DFT results

compound, symmetry, method, remark, hole mass (harmonic mean over directions) [m_e]
CuAg2InTiSe4, P-42m, SCAN, doubtful, 1.510